At the r2SCAN+rVV10 level, a neutral Al-on-Fe antisite (next to 6 Fe) in AlCoFe7Nb3 [P3m1, #156] (36-atom cell, from the pure elements) (remark: not the ground state; doubtful: it includes the strain energy of another functional's geometry) shows a defect formation energy of -0.90 eV.